Simulation summary

## polar orthorhombic ZrO2, P atom occupying a Zr lattice site
DFT-HSE06 results
distance from the P atom to its nearest neighbour, O (charge +1): 1.54 Å
displacement of the P atom from the lattice site (charge +1): 0.79 Å
distance from the P atom to its nearest neighbour, O (charge -1): 1.64 Å
displacement of the P atom from the lattice site (charge -1): 0.61 Å

## rhombohedral YOF, P interstitial
DFT-HSE06 results
remark: this charge state isn't settled
distance from the P atom to its nearest neighbour, O (charge +5): 1.53 Å
distance from the P atom to its nearest neighbour, O (charge +3): 1.60 Å
distance from the P atom to its nearest neighbour, O (charge +1): 1.68 Å
distance from the P atom to its nearest neighbour, O (charge -1): 1.70 Å
distance from the P atom to its nearest neighbour, Y (charge -3): 2.46 Å

## Si2ON2 (Cmc21), P on Si's site
DFT-r2SCAN results
distance from the P atom to its nearest neighbour, O (charge -1): 1.60 Å
displacement of the P atom from the lattice site (charge -1): 1.18 Å

## ferroelectric LiTaO3 (R3c), P on Li's site
DFT-HSE06 results
remark: this charge state isn't settled
distance from the P atom to its nearest neighbour, O (charge +4): 1.70 Å
displacement of the P atom from the lattice site (charge +4): 0.33 Å
distance from the P atom to its nearest neighbour, O (charge +2): 1.60 Å
displacement of the P atom from the lattice site (charge +2): 1.25 Å

## ordered Hf0.5Zr0.5O2 (P21), P atom occupying a Hf lattice site, alloy with ordered site occupancies
DD-RSH-CAM results
distance from the P atom to its nearest neighbour, O (charge +1): 1.53 Å
displacement of the P atom from the lattice site (charge +1): 0.69 Å
distance from the P atom to its nearest neighbour, O (charge -1): 1.62 Å
displacement of the P atom from the lattice site (charge -1): 0.62 Å

## quartz-type GeO2, P atom occupying an O lattice site
DD-RSH-CAM results
distance from the P atom to its nearest neighbour, O (charge +5): 1.53 Å
displacement of the P atom from the lattice site (charge +5): 1.22 Å
distance from the P atom to its nearest neighbour, O (charge +3): 1.54 Å
displacement of the P atom from the lattice site (charge +3): 0.86 Å
distance from the P atom to its nearest neighbour, O (charge +1): 1.62 Å
displacement of the P atom from the lattice site (charge +1): 0.96 Å

## alpha-TeO2 (P41212), P interstitial
DFT-HSE06 results
remark: this charge state isn't settled
distance from the P atom to its nearest neighbour, O (charge +5): 1.52 Å
distance from the P atom to its nearest neighbour, O (charge +3): 1.51 Å
distance from the P atom to its nearest neighbour, O (charge +1): 1.54 Å
distance from the P atom to its nearest neighbour, O (charge -1): 1.55 Å

## ZnO, P atom occupying an O lattice site
DFT-HSE06 results
remark: this charge state isn't settled
distance from the P atom to its nearest neighbour, O (charge +1): 1.74 Å
displacement of the P atom from the lattice site (charge +1): 1.24 Å
distance from the P atom to its nearest neighbour, Zn (charge 0): 2.23 Å
displacement of the P atom from the lattice site (charge 0): 0.07 Å
distance from the P atom to its nearest neighbour, Zn (charge -1): 2.19 Å
displacement of the P atom from the lattice site (charge -1): 0.04 Å